With HSE06 ΔSCF on r2SCAN+rVV10 geometries, we obtain for an O atom (in C3H7O; bonded to C, and to Hf of the surface; accepting an H bond from O) of reacted iPrOH (split into C3H7O (on Hf) and H (on O)) on clean monoclinic HfO₂(001) surface (coverage 0.95 per nm²) (remark: its lab check passed, but had no case like this; the surface is metastable, as it has a lower form; other products may be lower) an O 1s BE (vs. E_vac of the adsorbate-free surface, one-point calibration to experiment) of 536.60 eV and a ΔBE(O 1s) vs. the substrate peak of 0.56 eV.
Calculations on a surface O atom (bonded to Si, and to V of the adsorbate; 0.3 Å below the adsorbate-free surface's top heavy atom) beside the adsorbed product of the step O-VO(OiPr)2* + H2O → O-V(OH)2(OiPr)2* (earlier: VO(OiPr)3 binds at O-H and loses OiPr as iPrOH) on α-cristobalite SiO2(101) with 4.9 single silanols per nm² (coverage 0.61 per nm²) with r2SCAN ΔSCF on r2SCAN+rVV10 geometries (remark: its lab check passed, but had no case like this; the product may have lower forms) yield an O 1s BE (vs. E_vac of the adsorbate-free surface, one-point calibration to experiment) of 536.89 eV, a ΔBE(O 1s) vs. the substrate peak of -1.08 eV, an initial-state component of the O 1s binding energy shift with respect to the substrate line of 0.04 eV and an O 1s XPS shift due to final-state effects, measured from the substrate's own peak of -1.12 eV.
With PBEsol ΔSCF on r2SCAN+rVV10 geometries, we obtain for an O atom (bonded to C and Si, and to Ti of the surface; O-C 1.43 Å, O-Si 1.70 Å, O-surface Ti 2.21 Å) of intact adsorbed Si(OEt)4 on bare TiN(100) (coverage 0.86 per nm²) (remark: its lab check passed, but had no case like this; the hole is probably overscreened in this small cell) a BE(O 1s) relative to the Fermi edge with single-line experimental calibration of 533.41 eV.
Calculations on a surface O atom (bonded to 2 Al, and to Zr of the adsorbate; 0.2 Å above the adsorbate-free surface's top heavy atom; one of 2 alike) beside intact adsorbed ZrCl4 on bare amorphous Al2O3 (coverage 0.90 per nm²) with PBEsol ΔSCF on r2SCAN+rVV10 geometries (remark: its lab check passed, but had no case like this; one small patch, and a learned potential made the glass; at best metastable, as a reacted form is lower) yield an O 1s BE (vs. E_vac of the adsorbate-free surface, one-point calibration to experiment) of 536.75 eV and a ΔBE(O 1s) vs. the substrate peak of -0.14 eV.